Computed values

According to PBEsol, the (001) surface of Ni3Sn4 (C2/m) (15.0 Å film) has a mean distance to the nearest neighbour of 2.548 Å, a distance between the film's outermost nuclei of 13.13 Å and a shortest distance between two atoms of 2.461 Å. According to PBE+D3, the (100) surface of PbMgO2 (P4/nmm) (6.4 Å film) has an ionization potential of 4.64 eV.